Simulation summary

PtSe2 (R-3m) | r²SCAN+rVV10 | computed direct gap Eg,dir: 0.719 eV